Simulation summary

At the MACE-MPA-0 (machine-learned potential) level, tetragonal NbTa8(110) surface [I4/mmm] (20.9 Å slab) shows a specific surface energy of 2.24 J/m².